Computed values

VTi₂HfO₈ (Pm, no. 6) by DFT-r2SCAN (remark: doubtful) => shortest O nearest-neighbour distance 1.798 Å
monoclinic WO₃ (P2₁/c, no. 14) by DFT-PBEsol => shortest O nearest-neighbour distance 1.789 Å, first-shell O bond distance (max.) 2.024 Å
GeSiO₄ (Pc, no. 7) by DFT-PBEsol => shortest O nearest-neighbour distance 1.619 Å, first-shell O bond distance (max.) 1.756 Å
GaInO₃ (Cm, no. 8) by DFT-PBE => shortest O nearest-neighbour distance 1.897 Å, first-shell O bond distance (max.) 2.226 Å
beta-Y2Si2O7 (C2/m) by DFT-r2SCAN => shortest O nearest-neighbour distance 1.623 Å, first-shell O bond distance (max.) 1.635 Å
TiZrSrBaO₆ (Pmm2, no. 25) by DFT-r2SCAN (remark: doubtful) => shortest O nearest-neighbour distance 1.811 Å
Co₃LiNa₂O₆ (C2/m, no. 12) by DFT-PBE => shortest O nearest-neighbour distance 1.932 Å, first-shell O bond distance (max.) 1.978 Å
Ta₂InLuO₈ (P2, no. 3) by DFT-r2SCAN => shortest O nearest-neighbour distance 1.885 Å, first-shell O bond distance (max.) 2.162 Å
Zn₃MgO₄ (Pm, no. 6) by DFT-PBEsol => shortest O nearest-neighbour distance 1.960 Å, first-shell O bond distance (max.) 1.991 Å
Zn₂CdO₃ (Cm, no. 8) by DFT-PBE => shortest O nearest-neighbour distance 1.963 Å, first-shell O bond distance (max.) 2.228 Å
GaBiO₃ (C2/m, no. 12) by DFT-PBE => shortest O nearest-neighbour distance 1.946 Å, first-shell O bond distance (max.) 2.135 Å
RuHfSr₂O₆ (C2/m, no. 12) by DFT-PBEsol => shortest O nearest-neighbour distance 1.974 Å, first-shell O bond distance (max.) 2.046 Å
InP₃O₉ (Cc, no. 9) by DFT-r2SCAN => shortest O nearest-neighbour distance 1.477 Å, first-shell O bond distance (max.) 1.594 Å
NbTaO₅ (P2/m, no. 10) by DFT-r2SCAN => shortest O nearest-neighbour distance 1.921 Å, first-shell O bond distance (max.) 2.094 Å
Mo2O3S3 (C2/m) by DFT-PBEsol => shortest O nearest-neighbour distance 1.862 Å, first-shell O bond distance (max.) 1.899 Å
AgNO₂ (Imm2, no. 44), +1.2% uniaxial strain along [100] by r2SCAN+D3(BJ) (remark: doubtful) => shortest O nearest-neighbour distance 1.251 Å, first-shell O bond distance (max.) 1.251 Å
ZrHfBaCaO₆ (Pm, no. 6) by DFT-r2SCAN => shortest O nearest-neighbour distance 2.023 Å, first-shell O bond distance (max.) 2.233 Å
Ta₂FeBiO₈ (Cm, no. 8) by DFT-PBEsol => shortest O nearest-neighbour distance 1.909 Å, first-shell O bond distance (max.) 2.444 Å
HfSiO₄ (P2, no. 3) by DFT-PBEsol => shortest O nearest-neighbour distance 1.617 Å, first-shell O bond distance (max.) 1.929 Å
Al₃InO₆ (Cm, no. 8) by DFT-PBE => shortest O nearest-neighbour distance 1.757 Å, first-shell O bond distance (max.) 2.203 Å
ReWO₆ (P4/mmm, no. 123), -3.6% biaxial strain in the (001) plane by DFT-PBE (remark: doubtful) => shortest O nearest-neighbour distance 1.831 Å
ZrHfO₄ (Pc, no. 7) by DFT-PBEsol => shortest O nearest-neighbour distance 2.031 Å, first-shell O bond distance (max.) 2.245 Å
WMoO6 (P21) by DFT-PBEsol => shortest O nearest-neighbour distance 1.735 Å, first-shell O bond distance (max.) 1.903 Å
TiHfO₄ (Pc, no. 7) by DFT-PBE => shortest O nearest-neighbour distance 1.844 Å